Task: estimate the r2SCAN result for HfO2:Ce (Pca2₁, Ce on 6.25% of cation sites) ((001) film at -2% biaxial strain, one quasi-random Hf30Ce2O64 cell, uniform polarization reversal with the polar and spacer layers swapping roles) (remark: not checked against measurements).
Answer: energy barrier for polarization reversal 74.7 meV per formula unit, energy of the switched state referenced to the as-built state, dopants staying on the same sites 0.0 meV per formula unit and P_s = ΔP/2 along the c axis 55.8 μC/cm2

Q: What does r2SCAN on HSE06 geometries give for copper replacing silicon in Si2N2O (disilicon dinitride oxide) [Cmc21] (charge +1, spin 2, about C1 symmetry, nucleus: Si with 1 O at 1.61 Å and 3 N at 1.71 to 1.74 Å, 3.15 Å from the atom with the most spin, mean of 2 alike)?
A: The spin density integrated over the atom's Voronoi cell is 0.000 electrons.